Simulation summary

Sc3GaO6 [Cmc21]; r²SCAN (remark: without LO-TO splitting); top optical phonon 718 cm⁻¹
LiZr₂(AsO₄)₃ [R3̄c]; r²SCAN (remark: has imaginary modes; without LO-TO splitting); top optical phonon 1013 cm⁻¹
SrFeTeO₆ [C2]; r²SCAN+U (remark: without LO-TO splitting); top optical phonon 716 cm⁻¹
Cu₂HgSiS₄ [Pmn2₁]; r²SCAN (remark: without LO-TO splitting); top optical phonon 518 cm⁻¹
pyrite-type CdSe₂; r²SCAN+rVV10 (remark: without LO-TO splitting); top optical phonon 272 cm⁻¹
CaZrSe₃ [P6₃/mmc]; r²SCAN+rVV10 (remark: has imaginary modes; without LO-TO splitting); top optical phonon 312 cm⁻¹
LiNbO3-type PbZnO₃; r²SCAN (remark: without LO-TO splitting); top optical phonon 582 cm⁻¹
ZnCoSnO₄ [Imma]; r²SCAN+U (remark: without LO-TO splitting); top optical phonon 644 cm⁻¹